First-principles data

GGA-PBEsol gives neutral Sc$_{i}$ in half-Heusler ScNiSb (cell size N$_{atoms}$ = 24) (remark: doubtful: the moment doesn't fit the electron count, so bands are partly filled on this k-mesh) a cell spin magnetic moment of 0.776 Bohr magnetons and a maximum local spin moment of 0.137 Bohr magnetons.

GGA-PBEsol gives a neutral H interstitial in Ba4Ti2PtO10 (space group Cmce) (34-atom cell) a cell spin magnetic moment of 1 Bohr magnetons and a maximum local spin moment of 0.408 Bohr magnetons.

GGA-PBE predicts that Fe$_{Zn}$ in ordered Mg$_{0.5}$Zn$_{0.5}$O (space group R3m) (+3% (0001) biaxial strain ({111} of the parent cubic lattice), 1 out of 7 replaced) (remark: doubtful: the moment doesn't fit the electron count, so bands are partly filled on this k-mesh) has a cell spin magnetic moment of 4.109 Bohr magnetons and a maximum local spin moment of 3.565 Bohr magnetons.

LDA gives Bi$_{Se}$ in HfSSe (space group P3m1) (doped with 11.1% bismuth) (remark: doubtful) a cell spin magnetic moment of 0.009 Bohr magnetons and a maximum local spin moment of 0.004 Bohr magnetons.

GGA-PBE predicts that neutral N$_{i}$ in beta-Ge$_{3}$N$_{4}$ (cell size N$_{atoms}$ = 28) has a cell spin magnetic moment of 1 Bohr magnetons and a maximum local spin moment of 0.534 Bohr magnetons.

r2SCAN+rVV10 gives Au$_{Mg}$ in MgAl$_{2}$S$_{2}$Se$_{2}$ (space group R$\bar{3}$m) (at a (0001) biaxial strain of -2.4% (ordered structure's axes), site fraction 1/4) (remark: doubtful: the moment doesn't fit the electron count, so bands are partly filled on this k-mesh) a cell spin magnetic moment of 0.778 Bohr magnetons and a maximum local spin moment of 0.240 Bohr magnetons.

r2SCAN+D3(BJ) gives neutral V$_{S}$ in HfZrS$_{2}$Se$_{2}$ (space group P$\bar{3}$m1) (cell size N$_{atoms}$ = 24) (remark: doubtful: the moment doesn't fit the electron count, so bands are partly filled on this k-mesh) a cell spin magnetic moment of 1.875 Bohr magnetons and a maximum local spin moment of 0.271 Bohr magnetons.

GGA-PBEsol gives N$_{O}$ (site 4 of 4) in ordered Sn$_{0.25}$Si$_{0.75}$O$_{2}$ (space group P2/m) (doped with 6.25% nitrogen) a cell spin magnetic moment of 1 Bohr magnetons and a maximum local spin moment of 0.282 Bohr magnetons.

GGA-PBE predicts that a neutral Se vacancy in a sheet of Sn2SeS3 (36-atom cell) (remark: doubtful: the cell's symmetry or starting geometry may have kept it from a lower structure) has a cell spin magnetic moment of 0.457 Bohr magnetons and a maximum local spin moment of 0.021 Bohr magnetons.

GGA-PBE predicts that Ni substituting for Co in B2 CoFe (space group Pm-3m) (1 in 16) has a cell spin magnetic moment of 71.49 Bohr magnetons and a maximum local spin moment of 2.787 Bohr magnetons.

GGA-PBEsol predicts that Te$_{Cl}$ (12-fold site) in orthorhombic BaCl$_{2}$ (space group Pnma) (doped with 12.5% tellurium) has a cell spin magnetic moment of 1 Bohr magnetons and a maximum local spin moment of 0.347 Bohr magnetons.

GGA-PBEsol gives Se$_{Br}$ in CsCl-type CsBr (space group Pm$\bar{3}$m) (1 out of 16) a cell spin magnetic moment of 1 Bohr magnetons and a maximum local spin moment of 0.336 Bohr magnetons.